Simulation summary

the W-Ta-Pt compound WTa2Pt in P4/mmm (at the lattice parameters of WMo2Pt) was studied in PET-OMAD-S (machine-learned potential), where its elastic modulus C44 equals 154.5 GPa and its ν_H equals 0.426.
Within MACE-MPA-0 (machine-learned potential), the Hf-Ni-Al compound HfNi5Al4 in P4/mmm is found to have an elastic modulus C44 of 94.28 GPa, a ν_H of 0.320, a longitudinal wave speed c_L in a polycrystal of 5.769 km s⁻¹, a shear sound speed (polycrystalline) of 2.967 km s⁻¹ and an elastic Debye temperature θ_D of 423.0 K.
the Ca-La-Zn-Cu compound CaLaZnCu in P3m1 was studied in PET-OMat-S (machine-learned potential), where its elastic modulus C44 equals 16.34 GPa, its ν_H equals 0.313, its longitudinal wave speed c_L in a polycrystal equals 3.754 km s⁻¹, its shear sound speed (polycrystalline) equals 1.959 km s⁻¹ and its elastic Debye temperature θ_D equals 219.0 K.
Ti2PtNiGe2 (titanium platinum nickel germanide) in P-4m2 was studied in PET-OMat-S (machine-learned potential), where its elastic modulus C44 equals 81.75 GPa, its ν_H equals 0.292, its longitudinal wave speed c_L in a polycrystal equals 5.321 km s⁻¹, its shear sound speed (polycrystalline) equals 2.881 km s⁻¹ and its elastic Debye temperature θ_D equals 375.4 K.
Within PET-OMat-S (machine-learned potential), MgW2Si2 (magnesium tungsten silicide) in P4/mbm is found to have an elastic modulus C44 of 113.9 GPa, a ν_H of 0.263, a longitudinal wave speed c_L in a polycrystal of 5.492 km s⁻¹, a shear sound speed (polycrystalline) of 3.115 km s⁻¹ and an elastic Debye temperature θ_D of 419.8 K.
Within MACE-MPA-0 (machine-learned potential), the Hf-W-Al compound Hf3WAl2 in P-3m1 is found to have an elastic modulus C44 of 69.74 GPa, a ν_H of 0.298, a longitudinal wave speed c_L in a polycrystal of 4.712 km s⁻¹, a shear sound speed (polycrystalline) of 2.526 km s⁻¹ and an elastic Debye temperature θ_D of 318.8 K.
Within MACE-MPA-0 (machine-learned potential), the Ni-Al-Sn compound Ni3Al2Sn in P-3m1 is found to have an elastic modulus C44 of 31.43 GPa, a ν_H of 0.398, a longitudinal wave speed c_L in a polycrystal of 5.084 km s⁻¹, a shear sound speed (polycrystalline) of 2.092 km s⁻¹ and an elastic Debye temperature θ_D of 297.6 K.
Within PET-OMAD-S+D3(BJ) (machine-learned potential), Rb4SSe in R-3m is found to have an elastic modulus C44 of 7.86 GPa, a ν_H of 0.343, a longitudinal wave speed c_L in a polycrystal of 2.879 km s⁻¹, a shear sound speed (polycrystalline) of 1.409 km s⁻¹ and an elastic Debye temperature θ_D of 140.8 K.
Br2Cl4Cs2Te in I4/mmm was studied in PET-OMat-S+D3(BJ) (machine-learned potential), where its elastic modulus C44 equals 9.43 GPa, its ν_H equals 0.253, its longitudinal wave speed c_L in a polycrystal equals 2.387 km s⁻¹, its shear sound speed (polycrystalline) equals 1.373 km s⁻¹ and its elastic Debye temperature θ_D equals 140.4 K.
the Y-Pd-Ga compound YPdGa6 in P4/mmm was studied in PBEsol, where its elastic modulus C44 equals 24.55 GPa, its ν_H equals 0.428, its longitudinal wave speed c_L in a polycrystal equals 3.890 km s⁻¹, its shear sound speed (polycrystalline) equals 1.382 km s⁻¹ and its elastic Debye temperature θ_D equals 178.3 K.
Within SevenNet-0+D3(BJ) (machine-learned potential), KNa2O4Sb in I-42m is found to have an elastic modulus C44 of 17.18 GPa, a ν_H of 0.308, a longitudinal wave speed c_L in a polycrystal of 4.087 km s⁻¹, a shear sound speed (polycrystalline) of 2.152 km s⁻¹ and an elastic Debye temperature θ_D of 282.2 K.
the Co-Mn-Al compound Co2MnAl in P4/mmm was studied in SevenNet-0 (machine-learned potential), where its elastic modulus C44 equals 106.6 GPa, its ν_H equals 0.346, its longitudinal wave speed c_L in a polycrystal equals 6.317 km s⁻¹, its shear sound speed (polycrystalline) equals 3.062 km s⁻¹ and its elastic Debye temperature θ_D equals 447.9 K.